DFT results

Rb4GeS4 in P-43m by HSE06@PBE => calculated largest Eg near the Fermi energy 3.373 eV, calculated electronic gap between occupied and empty levels 3.373 eV
Hg5SSe4 in R3m by Stillinger-Weber (force field) => bulk elastic modulus 55 GPa
Ga2TeSe in P6_3mc, 2D sheet, layer count 1 by r2SCAN+D3(BJ) (remark: doubtful) => CBM depth below vacuum 4.0 eV
Cd2ZnS2Se(010) slab in Imm2, 8.3-Å-thick slab by PW91 => CBM depth below vacuum 4.4 eV